First-principles data

formula & system & functional & remark & result \\
\hline
clean α-quartz SiO$_2$(0001), reconstructed with Si–O–Si bridges & N atom (in C9H24HfN3; bonded to 2 C and Hf; one of 3 alike) of the adsorbed product of the step Hf(NEtMe)4 → Hf(NEtMe)3* + NEtMe*, θ = 0.70 nm⁻² & HSE06 ΔSCF on r2SCAN+rVV10 geometries & its lab check passed, but had no case like this; the product may have lower forms & binding energy E$_b$ of the nitrogen 1s level with respect to the vacuum level of the surface without adsorbates (calibrated to one measured line) 403.07 eV \\
β-Si3N4(0001) with 6.0 OH and 6.0 NH per nm² & N atom (in C11H24N3Zr; bonded to H, 2 C and Zr) of reacted ZrCp(NMe2)3 (turned into C11H24N3Zr (with H from the slab, on O)), coverage 0.67 per nm² & PBEsol ΔSCF on r2SCAN+rVV10 geometries & its lab check passed, but had no case like this; the surface is metastable, as it has a lower form; other products may be lower & binding energy E$_b$ of the nitrogen 1s level with respect to the vacuum level of the surface without adsorbates (calibrated to one measured line) 405.14 eV; E$_B$(N 1s) − E$_B$(substrate N 1s) 2.23 eV \\
hydroxyl-covered monoclinic HfO$_2$($\bar{1}$11) with OH densities of 2.3 nm⁻² (terminal) and 2.3 nm⁻² (bridging) & N atom (bonded to 2 C and Al, and to Hf of the surface; one of 2 alike) of intact adsorbed Al(NMe2)3, θ = 0.76 nm⁻² & PBEsol ΔSCF on r2SCAN+rVV10 geometries & its lab check passed, but had no case like this & binding energy E$_b$ of the nitrogen 1s level with respect to the vacuum level of the surface without adsorbates (calibrated to one measured line) 403.09 eV \\
pristine ($\bar{1}$11) facet of m-ZrO$_2$ & N atom (in C4H12HfN2; bonded to 2 C and Hf, and to Zr of the surface; one of 2 alike) of the adsorbed product of the step Hf(NMe2)3* → Hf(NMe2)2* + NMe2* (earlier: Hf(NMe2)4 dissociates at its bond to NMe2), θ = 0.75 nm⁻² & PBEsol ΔSCF on r2SCAN+rVV10 geometries & its lab check passed, but had no case like this; the product may have lower forms & binding energy E$_b$ of the nitrogen 1s level with respect to the vacuum level of the surface without adsorbates (calibrated to one measured line) 403.53 eV \\
clean C54 TiSi$_2$(001) surface & N atom (bonded to 2 C and Si; one of 3 alike) of intact adsorbed SiH(NMe2)3, θ = 0.64 nm⁻² & PBEsol ΔSCF on r2SCAN+rVV10 geometries & its lab check passed, but had no case like this; the thin slab distorts; the surface is metastable, as it has a lower form; the hole is probably overscreened in this small cell & N 1s binding energy (referenced to the Fermi level, calibrated to one measured line) 399.48 eV \\
bare, unpassivated (100) MgO & N atom (bonded to 2 C and Sn) of intact adsorbed Sn(NMe2)4, θ = 0.71 nm⁻² & HSE06 ΔSCF on r2SCAN+rVV10 geometries & its lab check passed, but had no case like this & binding energy E$_b$ of the nitrogen 1s level with respect to the vacuum level of the surface without adsorbates (calibrated to one measured line) 402.18 eV \\
bare, unpassivated (111) Cu$_2$O & N atom (bonded to 2 C and Hf, and to Cu of the surface; one of 2 alike) of intact adsorbed HfCp(NMe2)3, θ = 0.81 nm⁻² & HSE06 ΔSCF on r2SCAN+rVV10 geometries & its lab check passed, but had no case like this; another termination may be more stable; the surface is metastable, as it has a lower form; partly dissociated, with a bond stretched by over 18% & binding energy E$_b$ of the nitrogen 1s level with respect to the vacuum level of the surface without adsorbates (calibrated to one measured line) 403.26 eV \\
Si(110), with one H on each top Si atom & N atom (in F2HN, which has no bond to the surface; bonded to H and 2 F; donating an H bond to F) of reacted NF3 (split into F2HN (with H from the slab, with no bond to the surface) and F (on Si)), coverage 0.80 per nm² & PBEsol ΔSCF on r2SCAN+rVV10 geometries & other products may be lower; less sure, as electrons probably drifted into a level that the hole pulls down; a charge-transfer final state, so the main line may lie higher & binding energy E$_b$ of the nitrogen 1s level with respect to the vacuum level of the surface without adsorbates (calibrated to one measured line) 408.01 eV \\
(0001) surface of AlN with three fluorine atoms for every four outermost aluminum atoms & N atom (bonded to 3 H, and to Al of the surface; donating 3 H bonds to F) of intact adsorbed NH3, θ = 1.00 nm⁻² & r2SCAN ΔSCF on r2SCAN+rVV10 geometries & its lab check passed, but had no case like this; the slab has an unscreened polarization field; the slab's own field lowers the top's lines by roughly 0.55 eV against the substrate's; a bond of the surface opens & binding energy E$_b$ of the nitrogen 1s level with respect to the vacuum level of the surface without adsorbates (calibrated to one measured line) 406.46 eV; E$_B$(N 1s) − E$_B$(substrate N 1s) 3.13 eV; initial-state term of ΔE$_B$(N 1s) relative to the substrate line 1.37 eV \\
Ge(100)-2×1 surface saturated with H–Ge–Ge–OH dimers, all oriented the same way within a row & N atom (in C8H25HfN4; bonded to 2 C and Hf; one of 2 alike) of reacted Hf(NMe2)4 (turned into C8H26HfN4O (with H2O from the slab, on Ge and O)), θ = 0.78 nm⁻² & HSE06 ΔSCF on r2SCAN+rVV10 geometries & its lab check passed, but had no case like this; other products may be lower & binding energy E$_b$ of the nitrogen 1s level with respect to the vacuum level of the surface without adsorbates (calibrated to one measured line) 401.71 eV \\
bare, unpassivated (10$\bar{1}$0) GaN & surface N atom (bonded to 3 Ga, and to Pt of the adsorbate; 0.1 Å above the adsorbate-free surface's top heavy atom) beside reacted Pt(MeCp)Me3 (split into C8H13Pt (on Ga and N) and CH3 (on Ga)), θ = 1.01 nm⁻² & HSE06 ΔSCF on r2SCAN+rVV10 geometries & its lab check passed, but had no case like this; other products may be lower & binding energy E$_b$ of the nitrogen 1s level with respect to the vacuum level of the surface without adsorbates (calibrated to one measured line) 401.29 eV; E$_B$(N 1s) − E$_B$(substrate N 1s) -0.50 eV \\
(001)-oriented anatase TiO$_2$ after surface hydroxylation (4.7 × 10¹⁴ terminal OH groups/cm²) & N atom (bonded to H, C and N; donating an H bond to O) of intact adsorbed 1,2,4-triazole, θ = 0.78 nm⁻² & r2SCAN ΔSCF on r2SCAN+rVV10 geometries & the real surface's full reconstruction is left out & binding energy E$_b$ of the nitrogen 1s level with respect to the vacuum level of the surface without adsorbates (calibrated to one measured line) 406.88 eV \\
am-Ta$_2$O$_5$ with a surface OH concentration of 4.7 per nm² & N atom (in C12H29N3Ta; bonded to C and Ta) of the adsorbed product of the step O-H* + Ta(NtBu)(NEt2)3 → O-Ta(NtBu)(NEt2)2* + HNEt2, θ = 0.79 nm⁻² & r2SCAN ΔSCF on r2SCAN+rVV10 geometries & its lab check passed, but had no case like this; one small patch, and a learned potential made the glass; the surface is metastable, as it has a lower form; the product may have lower forms & binding energy E$_b$ of the nitrogen 1s level with respect to the vacuum level of the surface without adsorbates (calibrated to one measured line) 400.43 eV \\
a-Al$_2$O$_3$/a-In$_3$GaZn$_2$O$_8$ stack & added N atom (bonded to 1 Al at 1.80 Å, 1 Ga at 1.91 Å and 1 In at 2.10 Å; 0.1 Å into the amorphous In3GaZn2O8 from the interface) at an O vacancy with added N (charge -1; 0.1 Å into the amorphous In3GaZn2O8 from the interface) in a stack & r2SCAN ΔSCF on HSE06 geometries & atoms' shifts narrowly missed their lab check; one small model of the interface & N 1s BE vs. amorphous In$_3$GaZn$_2$O$_8$ VBM (calibrated to one measured line) 394.18 eV \\
bare h-La$_2$O$_3$(0001) & N atom (bonded to 2 C and Hf) of intact adsorbed Hf(NMe2)4, θ = 0.83 nm⁻² & HSE06 ΔSCF on r2SCAN+rVV10 geometries & its lab check passed, but had no case like this; a little less sure, as it converged slowly & binding energy E$_b$ of the nitrogen 1s level with respect to the vacuum level of the surface without adsorbates (calibrated to one measured line) 401.82 eV \\
bare (111)-oriented palladium surface & N atom (bonded to 2 C and Si, and to Pd of the surface; one of 2 alike) of intact adsorbed SiMe2(NMe2)2, θ = 0.95 nm⁻² & RPBE ΔSCF on r2SCAN+rVV10 geometries & its lab check passed, but had no case like this & N 1s binding energy (referenced to the Fermi level, calibrated to one measured line) 399.13 eV \\
bare (111)-oriented copper surface & N atom (bonded to C and Mo, and to Cu of the surface) of intact adsorbed Mo(NtBu)2(NMe2)2, θ = 0.67 nm⁻² & r2SCAN ΔSCF on r2SCAN+rVV10 geometries & its lab check passed, but had no case like this & N 1s binding energy (referenced to the Fermi level, calibrated to one measured line) 397.55 eV \\